Computed values

Crystal & Space group & Case & Theory & Remark & mh* (harmonic average over directions) [m0] \\
\hline
TaAgO3 & R-3c & +4.5% uniaxial strain along [1-100], other dimensions held & LDA & doubtful & 1.277 \\
ordered GaP0.5As0.5 & P3m1 & - & PBEsol & - & 0.162 \\